First-principles data

When Cu2AlBS4 [I-42m] is calculated with r²SCAN+rVV10, the formation energy per atom is -0.67 eV atom⁻¹.